Calculated properties

crystal; symmetry; system; functional; r2SCAN BTE lattice thermal conductivity at 900 K, averaged over x, y and z [W m⁻¹ K⁻¹]; minimum principal component of κ_ph(900 K) from the BTE at the r²SCAN level [W m⁻¹ K⁻¹]; max/min LTC anisotropy at 900 K (DFT-r2SCAN + BTE); mean relative phonon linewidth at 900 K (BTE, r2SCAN) [%]; off-diagonal fraction κ_OD/κ_L at 900 K (BTE, r2SCAN) [%]
half-Heusler ZrNiSn; F-43m, cubic; temperature: 900; Boltzmann equation in r2SCAN+rVV10; 5.99; 5.99; 1.00; 1.84; 2.65